amorphous multicomponent oxide with In, Ga and Zn cations in a mole ratio of 2:1:1, Zn atom (bonded to 5 O; to 4 O without the defect; 3.25 Å from the defect) at an O vacancy holding two H (charge +2; as one H on metal and a hydroxyl; the missing O was bonded to 1 In, 1 Ga and 2 Zn; nearest metals In at 1.8 Å, Zn at 2.0 Å, Zn at 2.2 Å, Ga at 2.4 Å and Zn at 3.6 Å) / r2SCAN meta-GGA (remark: not checked against measurements; a learned potential made the glass; without the cell's charged background, about 0.2 eV higher per unit of positive charge; with the core hole its sign may differ) / Zn 1s binding energy shift without final-state effects, relative to the Zn average in the defect-free film: 0.10 eV / initial-state chemical shift of the Zn 1s XPS binding energy from the same atom's defect-free value: -0.22 eV
amorphous GaZnO_x (Ga/Zn = 2/1), 13 O atoms (those within 4 Å of the defect) at an O vacancy holding one H (charge -1; as H on metal; the missing O was bonded to 3 Ga; nearest metals Ga at 1.9 Å, Ga at 1.9 Å, Ga at 2.3 Å, Zn at 3.2 Å and Ga at 3.3 Å) / r2SCAN meta-GGA (remark: not checked against measurements; a learned potential made the glass; metals trap two of the electrons, and in HSE06 such forms are almost never as stable as charge +1; without the cell's charged background, about 0.2 eV higher per unit of positive charge) / average O 1s XPS binding-energy shift (initial-state approximation, referenced to the same atoms without the defect): 0.19 eV
H/Ge(110) at a coverage of one H on every top-layer Ge atom, etch step (*Ge)(*GeH)2GeF + HF(g) + HF(g) → (*Ge)(*GeH)GeF2 + *GeH2 + HF(g) (HF breaking the Ge-Ge chain bond, with a second HF as the proton's relay), 1.36 nm² supercell / HSE06-D3(BJ)//r²SCAN+rVV10 (remark: r2SCAN+rVV10 missed its lab check on barriers) / activation barrier relative to the adsorbed reactants: 2.54 eV / E(TS) − E(separated reactants): 1.73 eV / transition-state energy relative to the adsorbed products: 1.52 eV
WSi2 (I4/mmm), magnesium-on-tungsten substitution / PBEsol on r²SCAN geometries (remark: not checked against measurements; may not be converged with the cell's size) / E_sol(Mg), μ_Mg = E_bulk(Mg), μ_W = E_bulk(W): 2.97 eV
amorphous SiO2 with 4.1 OH per nm², reaction O-[C4H12NSi]* + Ta(NMe2)5 → O-Ta(NMe2)4* + [C4H12NSi]NMe2 (Ta(NMe2)5 = pentakis(dimethylamido)tantalum) at a full inhibitor layer of bis(dimethylamino)dimethylsilane (bound by SiMe2(NMe2)2 + H* → SiC4H12N* + C2H7N; 2.1 per nm²), less one molecule per cell,, 1.45 nm² cell, gas at 10 Pa / transition-state theory on HSE06-D3(BJ)//r²SCAN+rVV10 (remark: not checked against measurements; from a constrained structure, not a true saddle; one patch of a glass that a learned potential made; the reference layer relaxed to a lower form; the slab has a lower form; with estimated vibrations) / log10 of the forward rate constant from the adsorbed state (s⁻¹) at 250 °C: -5.6
RuAl (Pm-3m), chromium-on-aluminum substitution / PBEsol + defect scattering theory (remark: not checked against measurements; it's magnetic in only some functionals) / residual resistivity increase per at.% of defects, dilute limit: 5.01 μΩ cm per at.%
single interstitial Na atom in a-GeO2, EF at midgap / PBEsol on r²SCAN geometries (remark: not checked against measurements; a learned potential made the glass) / energetically favoured charge state: 1 e
gas-phase dissociative electron attachment e⁻ + GeMe2Cl → GeMeCl + CH3⁻ / B2GP-PLYP-D3(BJ)//ωB97X-D3(BJ) (remark: not checked against measurements) / thermochemical threshold at 0 K: 1.75 eV
Mg and Si co-doped wurtzite AlN (16.7% and 16.7% of cation sites, respectively), (0001) layer biaxially strained by +2%, one quasi-random Al32Mg8Si8N48 structure, one polar domain / DFT-LDA (remark: not checked against measurements) / elastic constant C11: 331 GPa / elastic constant C12: 110 GPa / elastic constant C13: 108 GPa / elastic constant C33: 279 GPa / elastic constant C44: 115 GPa
aqueous cleavage of the Al-O bond of Al(OH)2(H2O)-OSi(OH)3 (a cluster model of a silicate of Al) by HF2⁻ with NH4⁺, 3 additional explicit water molecules, 1 M preassociated etchant, incoming ligand binds to the metal first / ωB97M-V/SMD//B3LYP-D4 (remark: this method missed its lab check; includes the metal's uptake of water; the metal may hold too few waters; forms with a further bridge, which can be much lower, were left out) / Gibbs free energy of the third intermediate (bond intact, new non-water ligand on the metal) relative to the separated reactants at 25 °C: -46.4 kJ mol⁻¹ / G_rel of the product complex (25 °C, reference: infinitely separated reactants): -56.3 kJ mol⁻¹
LaOsGe3 (I4mm), r2SCAN structure / HSE06 + Boltzmann transport with a constant mean free path (remark: not checked against measurements) / orbital magnetoresistance with the field perpendicular to the current (three-axis average, field × mean free path = 100 T nm): 0.53 % / orbital magnetoresistance with the field perpendicular to the current (three-axis average, field × mean free path = 1000 T nm): 24 % / three-axis-averaged longitudinal orbital magnetoresistance at Bλ = 100 T·nm: 0.16 % / three-axis-averaged longitudinal orbital magnetoresistance at Bλ = 1000 T·nm: 7.4 %
hexagonal La2O3 (P-3m1), rhodium-on-lanthanum substitution / DD-RSH-CAM / FWHM at room temperature of the luminescence from electron capture by a centre of charge 0: 0.67 eV
single Au atom on free-standing ML 1H-NbS2 with one empty S column, where the atom settles on the sheet / rev-vdW-DF2 (remark: the same calculation in r2SCAN+rVV10 missed its lab check) / distance from the sheet's mid-plane: 1.62 Å
gas-phase reaction CH3CH2SH + SiF(OSiH3)3 → HF + Si(OSiH3)3(SCH2CH3), second reactant: a molecular model of a fluoride; surface modeled: silica / transition-state theory with Eckart tunneling on PBE0-D3(BJ)//ωB97X-D3(BJ) (remark: not checked against measurements) / log₁₀[k∞(100 °C)/(cm³ molec⁻¹ s⁻¹)]: -37.2 / log₁₀[k∞(200 °C)/(cm³ molec⁻¹ s⁻¹)]: -32.8 / log₁₀[k∞(300 °C)/(cm³ molec⁻¹ s⁻¹)]: -29.9 / log₁₀[k∞(400 °C)/(cm³ molec⁻¹ s⁻¹)]: -27.8
the gas-phase dissociation BClBr → BBr + Cl / ωB97M-V//ωB97X-D3(BJ) (remark: not checked against measurements) / bond dissociation energy (BDE) at 0 K: 3.48 eV
NiCl2 surface with (10-14) orientation, reaction Ni* + 2 Cl* + 2 Hhfac(g) → Ni vacancy + Ni(hfac)2(g) + 2 HCl(g) at a top Ni atom (originally bonded to 5 Cl), surface unit cell of 1.44 nm² / HSE06-D3(BJ)//r²SCAN+rVV10 (remark: r2SCAN+rVV10 missed its lab check on which materials etch; a structure isn't fully relaxed; another spin state is close in energy) / overall reaction energy, normalized per atom removed: 2.82 eV